{"formula": "monoclinic YK2BiSeS3", "sg": "Pm", "xc": "PBEsol", "remark": "without LO-TO splitting", "top optical phonon [cm⁻¹]": 249}